Computed values

Compound & Symmetry & Theory & Shear modulus of elasticity [GPa] & Modulus of elasticity in tension [GPa] \\
\hline
TlBiHgTe3 & Cmcm & r²SCAN+rVV10 & 15 & 38 \\
Nb3Ni8Al5 & Pm-3m & PBE & 48 & 133 \\
Cu2O3 & Fdd2 & r²SCAN+rVV10 & 57 & 149 \\
CsNbMo2S6 & Pmm2 & r²SCAN+rVV10 & 21 & 53 \\
gamma-P3N5 & - & r2SCAN & 112 & 246 \\
Rh3PdHg4Tl2 & I4/mcm & r2SCAN & 34 & 93 \\
Eu2IrGa & Amm2 & r2SCAN & 20 & 52 \\
Ruddlesden-Popper Sr2TiO4 & - & r²SCAN+rVV10 & 84 & 212 \\